crystal & case & theory & remark & result \\
\hline
SiO2 in non-crystalline form & one H2O molecule, energetically preferred site in one glass model, centered 1.93 Å from the nearest atom of the unperturbed network, closest approach H–O at 1.65 Å & r2SCAN on r2SCAN+rVV10 geometries & not checked against measurements; a learned potential made the glass & solution energy (relative to the free gas, negative if bound) -0.32 eV \\
N-doped 4H-SiC (P6₃mc, 1.3×10²¹ cm⁻³, 2.78% of Si sites substituted) & charge-neutral periodic doping, quasicubic site bonded to 4 carbon atoms, cell fixed to the undoped r2SCAN lattice, dopant site symmetry m, no spin-orbit interaction & r2SCAN & not checked against measurements; another form is close in energy, and other methods may prefer it; the valence band edge is ill-defined & calculated mean energy of the lowest minority-spin impurity band in the gap (above the valence band edge) 0.26 eV; calculated bottom of the lowest minority-spin impurity band in the gap (above the valence band edge) -0.20 eV; calculated top of the lowest minority-spin impurity band in the gap (above the valence band edge) 0.62 eV; filling of the lowest minority-spin impurity-derived band between the VBM and CBM 100 %; share on N of the lowest minority-spin impurity band in the gap 19 %; projected weight on the nitrogen dopant's neighbours of the lowest minority-spin impurity band in the band gap 27 % \\
Ag-on-Li substitutional defect at the 180° ferroelectric domain wall parallel to (11-20) in R3c LiNbO3 & Y domain wall, defect in charge state 0 at fractional (0.25, 0.25, 0.25) of the non-polar rhombohedral parent cell, 82 Å² of wall area per defect & r2SCAN+rVV10 & not checked against measurements & binding energy of the defect to the domain wall, positive for attraction 0.116 eV; unsigned energy difference of the defect between the two domains 0.000 eV \\
gas-phase reaction As(hmds)3 → As(hmds)2 + hmds & hmds: bis(trimethylsilyl)amido & a collision-limit estimate on ωB97M-V//PBE0-D3(BJ) & not checked against measurements & log10(k∞,max/s⁻¹) at 200 °C -2.4; log10(k∞,max/s⁻¹) at 300 °C 2.2; log10(k∞,max/s⁻¹) at 400 °C 5.4 \\